DFT results

Calculations on KLiPdCl6 [#149] with DFT-PBEsol yield an E_form of -1.14 eV atom⁻¹.

Calculations on CrNiP(010) surface [#62] (3.5 Å film) with DFT-r2SCAN (remark: not the ground state) yield a net spin moment of 1.31 Bohr magnetons per atom.

With r2SCAN0, we obtain for a neutral Al vacancy in Li2TlAlSe4 [#82] (40-atom cell) a calculated gap between the highest occupied and lowest unoccupied levels of 2.020 eV, a net spin magnetic moment per cell of 1 μB and a largest atomic spin magnetic moment of 0.326 μB.

With DFT-HSE06, we obtain for a neutral Ba vacancy in Ba2SrAl2As4 [P-1] (36-atom cell) a calculated largest gap near EF of 0.817 eV and a calculated gap between the highest occupied and lowest unoccupied levels of 0.000 eV.

Calculations on the (0001) surface of Ca3Mg4 [P63/m] (5.4 Å film) with DFT-PBEsol (remark: doubtful) yield a density of states N(E) averaged over approximately EF ± 0.2 eV of 1.317 states/eV per atom.

In the lab, ZnSnP2 (I-42d) shows a = 5.651 Å. Calculations on chalcopyrite zinc tin phosphide [#122] with DFT-r2SCAN yield an a-axis lattice constant of 5.655 Å and a unit-cell parameter c of 11.31 Å.

Calculations on Bi2S2Se [#71] with PET-MAD-S 1.6+D3(BJ) (machine-learned potential) (remark: without LO-TO splitting) yield a highest Γ-point phonon frequency of 215 cm-1.

Calculations on a neutral Pt vacancy (14-fold site) in Ti5Pt3 [#115] (32-atom cell, Pt-rich) with PET-OMat-S (machine-learned potential) yield a ΔEf of 3.39 eV.